Calculated properties

| compound | symmetry | method | remark | bulk elastic modulus [GPa] |
|---|---|---|---|---|
| Ge2 La1 Mg1 Rh1 | I$\bar{4}$m2 | PET-OMat-S (machine-learned potential) | - | 90 |
| V2Fe3Pt3 | C222 | MACE-MPA-0 (machine-learned potential) | - | 195 |
| C5 Mo1 Ta2 Zr2 | Imm2 | PBEsol | - | 300 |
| Ge1 Ni2 Si1 Ta2 | Pmc2$_1$ | PBEsol | - | 229 |
| Ag1 F4 Mg1 | P2$_1$/c | SevenNet-0 (machine-learned potential) | doubtful: the cell is unstable against strain in DFT | 68 |
| ordered LaSe$_{0.5}$S$_{1.5}$ | Imm2 | MACE-MPA-0+D3(BJ) (machine-learned potential) | - | 54 |
| Cd1 Co6 Si3 Zn2 | Cmmm | r2SCAN | - | 193 |
| ordered ZnSe$_{0.5}$Te$_{0.5}$ | Cm | PBEsol | - | 57 |
| ordered W$_{0.2}$Mo$_{0.8}$Rh | P4/mmm | HSE06 | - | 311 |
| Ga3 Mo1 Zr4 | I4/mcm | PBEsol | - | 136 |
| Al3 Li1 Ni3 Sc3 Zn2 | Imm2 | r2SCAN | - | 110 |
| Co2 Cu6 Ni2 Pd1 Pt5 | P1 | PET-OMat-S (machine-learned potential) | - | 179 |
| Nb8 Ta3 | C2/m | PBEsol | - | 189 |
| Al1 Cu1 S1 Se1 | Cc | r2SCAN | - | 79 |
| Cu1 Fe4 Rh5 | P4/mmm | PET-OMat-S (machine-learned potential) | - | 178 |
| CsSbF$_4$ (cesium tetrafluoroantimonate(III)) | C2 | SevenNet-0+D3(BJ) (machine-learned potential) | - | 16 |
| Ni3AuSn6 | R-3m | PBEsol | - | 100 |
| Bi3 La1 O12 Pb2 Sn2 | R3 | MACE-MPA-0+D3(BJ) (machine-learned potential) | - | 65 |
| Hg8 S6 Se1 Te1 | Cm | PET-MAD-S 1.6 (machine-learned potential) | - | 50 |
| Pd1 Pt3 S8 | R$\bar{3}$m | PET-MAD-S 1.6+D3(BJ) (machine-learned potential) | - | 59 |
| Al2 Ga2 In1 Sb5 | Cm | PBEsol | - | 50 |
| Ta2NbCo9 | R-3m | r2SCAN | - | 269 |
| Cu1 Sn4 Ti1 | P4/mcc | MACE-MPA-0 (machine-learned potential) | - | 70 |
| Yb3Ag2HgGe3 | Amm2 | r2SCAN | - | 73 |
| YSc2H3I6 | Cm | r2SCAN+D3(BJ) | - | 28 |
| Ta3W4Mo2 | P-3m1 | EAM (force field) | - | 257 |
| Ag1 In4 La5 | P4/mmm | PBEsol | - | 50 |
| Al1 O1 Sr3 | Pm$\bar{3}$m | r2SCAN | - | 43 |
| Pd9 Sc2 Te1 | P4/mmm | PBEsol | - | 169 |
| Hg2 S2 Se1 Sn4 Te3 | Pm | PET-MAD-S 1.6 (machine-learned potential) | - | 36 |
| Pd1 Rh4 V5 | P4/mmm | HISS | - | 263 |
| Ga5 Sb3 Se3 | Pmm2 | HSE06 | - | 37 |